Simulation summary

[r2SCAN] CaHo2S4 (Pnma): electron m* (∥ b) = 0.27 m0, a-axis electron effective mass = 0.58 m0, electron effective mass m_e* along the c direction = 1.2 m0
[r2SCAN+rVV10] AcH2I3 (C2/m): smallest hydrogen–hydrogen separation d_min = 0.75 Å, closest Ac–I contact distance = 3.28 Å
[r2SCAN] La4Ag2Au3 (C2/m): smallest gold–gold separation d_min = 2.80 Å, closest Ag–Au contact distance = 2.90 Å, closest La–Au contact distance = 3.06 Å
[HSE06] Ba4ZrN4 (P-1): calculated smallest valence-to-conduction band separation at the same k-point = 1.85 eV, calculated energy gap including spin-orbit interaction = 1.84 eV
[r2SCAN] cupric oxide (CuO) (I4/m): hole eff. mass (ab plane) = 3.5 m0, m*_h,∥c = 0.88 m0; vs expt.: CuO (monoclinic, C2/c): hole mass = 0.5 m_e (polycrystal, 4.2 K, polaron mass, photoexcited holes, 35 GHz, cyclotron resonance)
[r2SCAN] Ba2PtZn6Al (R-3m): bulk modulus B_0 = 59 GPa
[r2SCAN] Zr2Rh3Al9 (C2/c): formation enthalpy = -0.87 eV atom⁻¹
[r2SCAN] Y6CoSn2 (Imm2): Y 4d partial density of states at the Fermi level per eV per Y atom = 0.40, Co 3d partial density of states at the Fermi level per eV per Co atom = 0.22, Sn 5s partial density of states at the Fermi level per eV per Sn atom = 0.009, Sn 5p partial density of states at the Fermi level per eV per Sn atom = 0.23